{"formula": "Ni7GeSb2", "sg": "I4/mmm, #139", "xc": "DFT (r2SCAN)", "plasma frequency [eV]": 3.46, "v_F,rms [×10⁵ m/s]": 4.77, "interconnect figure of merit ρλ [×10⁻¹⁶ Ω m²]": 21.0, "minimum plasma frequency [eV]": 3.31, "maximum plasma frequency [eV]": 3.75, "ρλ along the most favorable axis [×10⁻¹⁶ Ω m²]": 18.2}
{"formula": "K2MnBr4Cl2", "sg": "I4/mmm", "xc": "r²SCAN+U+rVV10", "net magnetic moment μ [μB/atom]": 0.0}